Calculated properties

r2SCAN+D3(BJ) predicts that the point defect S$_\text{Se}^{0}$ (site 3 of 3) in ordered InTe$_{0.375}$Se$_{0.375}$S$_{0.25}$ in Pm (32-atom cell) has a calculated widest DOS gap near the Fermi level E$_{F}$ of 0.819 eV and a calculated energy gap between occupied and unoccupied states of 0.819 eV.